First-principles data

Rb₂CaNpO₆ (#225); r²SCAN; heat of formation: -2.47 eV/atom